LDA+SOC gives Co₃Ga (space group I4/mmm, No. 139) a density of states within about 0.2 eV of the Fermi level of 1.600 states/eV per atom, a largest spin moment on one atom of 1.374 μB and a largest orbital moment on one atom, in size of 0.066 μB.